DFT results

PBEsol run on adsorbate-free Si(001)-(2x1), band of the bend of GeH bonded to three Si (2 modes per cell) at the reacting site after the step AsH3(g) → AsH2* + H* (at the two atoms of one dimer (bare Si and bare Ge)), 2.4 nm² supercell (remark: not checked against measurements; the product may have lower forms; rough, from few k-points) finished: per-cell infrared absorption intensity summed over x and y in the surface plane = 790 km/mol
r2SCAN+rVV10 run on amorphous SiO2 with 4.1 OH/nm², band of the rock of CH3 bonded to N (the lower in wavenumber of 2 such; 4 modes per cell) at the reacting site after the step O-H* + Hf(NEtMe)4 → O-Hf(NEtMe)3* + HNEtMe, 1.5 nm² supercell (remark: not checked against measurements; one small patch, and a learned potential made the glass; the product may have lower forms) finished: surface-normal component of the infrared intensity per cell = 30 km/mol